Crystal, Case, Functional, Remark, Result
gas-phase reaction AlClF2 → AlF2 + Cl, -, CCSD(T)//PBE0-D3(BJ), not checked against measurements, molar reaction enthalpy at 298 K 482.5 kJ/mol
gas-phase reaction Al(N(CH3)2)2I → AlH(N(CH3)2)I + CH3NCH2, -, ωB97M(2)//PBE0-D3(BJ), not checked against measurements, molar reaction enthalpy at 298 K 166.2 kJ/mol
the gas-phase reaction SiBr(CH3)3 → Si(CH2)(CH3)2 + HBr, -, optB88-vdW//PBE0-D3(BJ), not checked against measurements, molar reaction enthalpy at 298 K 305.2 kJ/mol
gas-phase reaction Zr(CH3O)(MeCp)2(CH3) → Zr(cyclo[C(CH2)CHCHCHCH])(MeCp)(CH3) + CH3OH, -, rev-vdW-DF2//PBE0-D3(BJ), not checked against measurements, molar reaction enthalpy at 298 K 217.8 kJ/mol
gas-phase H2 activation by RuCl4 through oxidative addition to yield RuH2Cl4, -, r²SCAN-D4//ωB97X-D3(BJ), "the same calculation in ωB97M-V missed its lab check on transition metals' reaction enthalpies; a ground state's spin is unsure; a structure keeps a stray imaginary mode; spin-contaminated; a species has a lower, rearranged form; the bond is only partly broken in the product", ΔH of reaction at 298 K 61.3 kJ/mol
the gas-phase silylation TaF5 + SiH4 → Ta(SiH3)F4 + HF, -, PBE0-D3(BJ)//ωB97X-D3(BJ), not checked against measurements, ΔH of reaction at 298 K 161.3 kJ/mol
gas-phase reaction CH3CH(CH3)NCHCHNH → CH3CHCH3 + NHCHCHN, -, optB88-vdW//PBE0-D3(BJ), not checked against measurements, molar reaction enthalpy at 298 K 307.9 kJ/mol
gas-phase reaction AlH2(iPr-amd) → AlH2(CH3CH(CH3)NC(CH3)NCHCH3) + CH3, "iPr-amd: N,N'-diisopropylacetamidinate", optB88-vdW//PBE0-D3(BJ), not checked against measurements; a structure keeps a stray imaginary mode, molar reaction enthalpy at 298 K 296.1 kJ/mol
gas-phase reaction W(C6H6)2 → W(cyclo[CCHCHCHCHCH])(C6H6) + H, -, PBE0-D3(BJ), not checked against measurements, molar reaction enthalpy at 298 K 395.4 kJ/mol; entropy change on reaction at a temperature of 298 K and a pressure of 1 bar 141 J/(mol K)
gas-phase reaction Al(CH3)Br2 → AlBr2 + CH3, -, rev-vdW-DF2//PBE0-D3(BJ), not checked against measurements, molar reaction enthalpy at 298 K 322.3 kJ/mol
AlF3 + Zn(C2H5)2 → Al(C2H5)F2 + Zn(C2H5)F (gas-phase ligand exchange), -, PBE0-D3(BJ)//ωB97X-D3(BJ), not checked against measurements, ΔH of reaction at 298 K 46.2 kJ/mol
gas-phase reaction In(NMe2)3 + H2O → In(NMe2)2(OH) + HNMe2, -, r²SCAN-D4//PBE0-D3(BJ), not checked against measurements, enthalpy change of the reaction at 298 K -30.3 kJ/mol